Ba2Al (I4/mmm), Al-site Pb, 1 out of 9
functional: SOGGA11
remark: doubtful: it relaxed to a cell whose proportions differ from the given one's by over 8%
ΔE_sub: -1.04 eV

L12 TaRh3 (Pm-3m), Rh-site Ti, 1 out of 24
functional: DFT-r2SCAN
ΔE_sub: 0.12 eV

AlB2-type yttrium disilicide, Si-site Ir, 1 out of 24
functional: SevenNet-l3i5 (machine-learned potential)
ΔE_sub: -2.51 eV

HHgOF (P212121), Sb substituting for Hg, 1 in 8
functional: r2SCAN+D3(BJ)
remark: doubtful
ΔE_sub: -1.26 eV

Y2NO (R-3m), N-site Cl, 1 out of 7
functional: DFT-HSE06
ΔE_sub: 3.06 eV

beta-copper tetraborate, B-site Al (site 2 of 2), 1 out of 16
functional: DFT-HSE06
remark: doubtful: it includes the strain energy of another functional's geometry
ΔE_sub: -0.08 eV

ordered Ba0.5Sr0.5Al2 (F-43m), Sr-site La, 1 out of 4
functional: r2SCAN+SOC
ΔE_sub: -0.79 eV

kesterite CZTSe, Sn-site Re, 1 out of 5
functional: r2SCAN+D3(BJ)-ATM
ΔE_sub: 2.40 eV

Al7P4As3 (R3), P-site Ge (site 2 of 2), 1 out of 12
functional: DFT-PBEsol
ΔE_sub: 2.28 eV

cadmium diphosphide (Pna2_1), Cd-site Ti, 1 out of 8
functional: DFT-HSE06
ΔE_sub: -0.27 eV

NbPd2 (Immm), Pd-site In, 1 out of 18
functional: OFR2
remark: doubtful: it includes the strain energy of another functional's geometry
ΔE_sub: 0.42 eV

Hg7Se2Te5 (P1), Hg-site vanadium (site 5 of 7), 1 out of 14
functional: DFT-r2SCAN
ΔE_sub: -0.43 eV

TiNbCo4Al2 (P-4m2), Ti-site Ta, 1 out of 4
functional: DFT-r2SCAN
ΔE_sub: 0.65 eV

ScNi4Ga (F-43m), Ni-site Mn, 1 out of 16
functional: DFT-HSE06
remark: doubtful
ΔE_sub: -0.62 eV

CuPtF6 (R-3), Pt-site Rh, 1 out of 4
functional: DFT-PBEsol
ΔE_sub: -1.01 eV

NbAuAl (P-6m2), Al-site Zn, 1 out of 12
functional: PET-OMAD-S (machine-learned potential)
ΔE_sub: 0.48 eV

MnRuNiAl (F-43m), Fe substituting for Ru, 1 in 8
functional: DFT-PBEsol
ΔE_sub: 0.26 eV

Zr2V3Al (R-3m), Al-site Sn, 1 out of 4
functional: DFT-r2SCAN
ΔE_sub: -0.13 eV

Hf5Co2Pt (Fmmm), Pt-site Ag, 1 out of 4
functional: DFT-HSE06
ΔE_sub: 2.33 eV

Ti2WAl (Fm-3m), Ti-site Nb, 1 out of 16
functional: DFT-HSE06
ΔE_sub: 0.01 eV

Y2Au4ZnGa3 (C222), Pd substituting for Au (site 2 of 3), 1 in 12
functional: DFT-r2SCAN
ΔE_sub: -0.52 eV

PtNi2Si3 (R3m), Si-site Al (site 1 of 3), 1 out of 12
functional: optB88-vdW
remark: doubtful: it includes the strain energy of another functional's geometry
ΔE_sub: -0.91 eV

CdAs2 (I4122), Mo substituting for Cd, 1 in 16
functional: rev-vdW-DF2
remark: doubtful: it includes the strain energy of another functional's geometry
ΔE_sub: 3.21 eV

tetragonal strontium titanate, Sr-site Ta, 1 out of 8
functional: DFT-HSE06
ΔE_sub: 6.68 eV

Ti3Nb13 (Amm2), Nb-site Sn (site 3 of 7), 1 out of 26
functional: DFT-r2SCAN
ΔE_sub: -0.79 eV

MgHg2Zn3Te6 (P3m1), Hg-site Cd (site 2 of 2), 1 out of 8
functional: DFT-PBEsol
ΔE_sub: -0.49 eV

AgCuHgSiS4 (I-4), S-site Cl, 1 out of 16
functional: DFT-HSE06
remark: doubtful: it includes the strain energy of another functional's geometry
ΔE_sub: 0.74 eV

ordered Mg0.375Cd0.25Zn0.375S (Pm), Mg-site In (site 3 of 3), 1 out of 6
functional: PET-OMat-S (machine-learned potential)
ΔE_sub: 2.40 eV

Ga2AlN3 (Pm), Al-site In (site 2 of 2), 1 out of 8
functional: DFT-PBEsol
ΔE_sub: 3.26 eV

Ba2InGaO5 (Ima2), Ga-site Cd, 1 out of 4
functional: MACE-MPA-0 (machine-learned potential)
ΔE_sub: 3.36 eV

LiCNS (Pnma), S-site Se, 1 out of 16
functional: r2SCAN+SOC
remark: doubtful: it includes the strain energy of another functional's geometry
ΔE_sub: 0.60 eV

ordered Sn0.0625Si0.4375Ge0.5 (P-4m2), Si-site B (site 3 of 4), 1 out of 14
functional: SevenNet-0 (machine-learned potential)
ΔE_sub: 1.11 eV